Calculated properties

| Crystal | Space group | Case | Method | Remark | Average electron effective mass [m_0] |
|---|---|---|---|---|---|
| lanthanum oxyselenide (La2O2Se) | P-3m1, #164 | [0001] axis strained uniaxially by -1% | DFT (LDA) | doubtful | 0.88 |
| KLaTiO4 | P4/nmm, #129 | under biaxial strain of -1.6% in the (001) plane | DFT (LDA) | - | 0.78 |
| tantalum(V) oxide (Ta2O5) | Cm, #8 | +2.25% shear deformation between [001] and [010] | LAK | - | 2.71 |
| Y2InGaO6 | P-6m2, #187 | +2.4% shear deformation between [11-20] and [0001] | DFT-PBE | - | 0.37 |
| Pb3Ti2SnO9 | Pm, #6 | - | DFT-PBE | - | 1.50 |
| Si6GeC5 | P31m, #157 | [11-20] axis strained uniaxially by +1.5% | DFT-PBE | - | 0.32 |
| BaSnS2 | P21/c, #14 | - | r²SCAN+rVV10 | - | 0.75 |
| caesium antimonide (Cs3Sb) | Fm-3m, #225 | at 2 GPa | DFT-r2SCAN | - | 0.39 |
| GaAl6PAs6 | Cm, #8 | - | rSCAN | doubtful | 0.33 |
| Hf3N2O3 | Cmcm, #63 | [100] axis strained uniaxially by -0.75% | vdW-DF-cx | - | 0.86 |
| TiF2Cl2 | Cmmm, #65 | under biaxial strain of +1% in the (010) plane | DFT (LDA) | doubtful | 1.42 |
| Mn2YNbO6 | Cc, #9 | - | DFT-r2SCAN | doubtful | 3.34 |